formula; space group; theory; result
NaHAt; P-1; r²SCAN+rVV10; "electron effective mass in a direction tilted 16 degrees from the perpendicular to the ab plane 0.40 m_e; effective electron mass at 9° to the a direction 0.59 m_e; m_e* at 20° from the (010) plane normal 0.81 m_e"
lithium thallium titanium bromide (LiTl2TiBr6); C2/m; r²SCAN+U+rVV10; "m_e* along c 1.9 m_e; m_e* (⊥ bc) 8.4 m_e"
lithium neodymium holmium selenide (Li3NdHo2Se6); C2/m; r2SCAN meta-GGA; "electron mass parallel to the a-axis 0.42 m_e; electron effective mass along b 0.42 m_e; electron effective mass perpendicular to the ab plane 0.53 m_e"
LiNi6O6F; I4/mmm; r²SCAN+U; "electron effective mass in the ab plane 1.4 m_e; m_e* along c 1.8 m_e"
lithium zinc hydride (Li4ZnH6); Cc; r2SCAN meta-GGA; "electron effective mass in a direction tilted 8 degrees from the perpendicular to the ab plane 0.95 m_e; electron effective mass along b 1.1 m_e; effective electron mass at 8° to the a direction 1.8 m_e"
Na2ScSbSe4; P2/m; r²SCAN+rVV10; "electron effective mass along b 0.38 m_e; effective electron mass at 8° to the [101] direction 1.3 m_e; effective electron mass at 6° to the [10−1] direction 4.6 m_e"
SnTeS4; P2/m; r²SCAN+rVV10; "m_e* at 5° from the (100) plane normal 0.32 m_e; electron effective mass along b 0.53 m_e; electron mass 5° off the c-axis 0.68 m_e"
SiSeS; P21/c; r²SCAN+rVV10; "electron effective mass in a direction tilted 19 degrees from the perpendicular to the ab plane 0.59 m_e; electron effective mass along b 0.84 m_e; effective electron mass at 19° to the a direction 1.6 m_e"